r2SCAN+rVV10 predicts that 4H-SiC(0001), with one H on each top Si atom, after replacing 12.2 H per nm² by F (surface unit cell of 0.98 nm²) (remark: a rebuilt layer, which a real surface needn't reach; from a provisional projection; on the hexagonally stacked one of this polytype's two terraces) has an avg. ICOHP (Si–C back bonds, intact), before modification, surface Si binding 1 added F of -7.02 eV and an average Si-C back-bond ICOHP after surface modification (unbroken bonds, surface Si with 1 added F) of -7.28 eV.